Computed values

Q: What does DFT-PBE give for LiCu (P4/mmm)?
A: The electronic density of states near the Fermi level (within about 0.4 eV) is 0.335 states/eV per atom.

Task: estimate the DFT-r2SCAN result for Mn substituting for Re in TaRe (Cmmm) (1 in 16).
Answer: electronic density of states near the Fermi level (within about 0.4 eV) 0.507 states/eV per atom, spin polarization around the Fermi energy 5.87 %, total spin magnetic moment of the cell 2.831 μ_B and highest spin moment of any atom 3.227 μ_B